First-principles data

[DFT-PBEsol] monoclinic Sc5Co (C2/m) (remark: without LO-TO splitting): highest optical phonon frequency at Γ = 246 cm-1
[DFT-PBEsol] tetragonal CrPd6Ga (P4/mmm), platinum dopant on a palladium site (next to 4 Cr and 8 Pd), 1 in 24: lattice parameter a = 3.852 Å, c = 7.674 Å, mean dopant–neighbour distance over the 12 closest atoms = 2.710 Å, relative change in volume per atom = 0.061 %
[MACE-MPA-0 (machine-learned potential)] triclinic InAl5PAs5 (P1), neutral indium self-interstitial, 36-atom cell, from the pure elements: formation energy = 3.05 eV
[MS-PBEl] orthorhombic TaWS4 (Pmmn), two-dimensional (2D) nanosheet, 1 layer (remark: doubtful): electron work function = 5.84 eV